DFT results

At the r2SCAN level, zirconium nitride (Zr$_{2}$N) (P$\bar{3}$1m) (in the unit cell of Zr$_{2}$O) shows a mean NN distance of 2.275 Å and an average of the 6 shortest interatomic distances from the N site of 2.279 Å.
According to PBEsol on HSE06 bands+SOC, zirconium platinum germanide (ZrPtGe) (F$\bar{4}$3m) ((001) in-plane biaxial strain of -4.5%) has a one-third of the trace of the electron mobility tensor at 300 K of 51.33 cm² V⁻¹ s⁻¹, an average electron mobility μ$_{e}$ parallel to the strain plane at 300 K of 52.34 cm² V⁻¹ s⁻¹, an out-of-plane component of the electron mobility μ$_{n}$ under in-plane strain (300 K) of 49.32 cm² V⁻¹ s⁻¹, a p-type carrier mobility at 300 K (orientational average) of 493.7 cm² V⁻¹ s⁻¹, an in-plane averaged hole mobility μ$_{h}$ (strained plane, T = 300 K) of 537.7 cm² V⁻¹ s⁻¹ and a p-type carrier mobility at 300 K, perpendicular to the plane of applied strain of 405.8 cm² V⁻¹ s⁻¹.
At the r2SCAN level, ordered Mg$_{0.75}$Hg$_{0.25}$O (C2/m) shows an average electron effective mass of 0.29 m_0.
At the HSE06 level, sodium selenide (NaSe) (P$\bar{1}$) shows a calculated band gap of 2.06 eV.